Si diffusion in bulk Ir by r²SCAN (remark: this method missed its lab check) → Si–V pair migration energy (Ir sites) 1.70 eV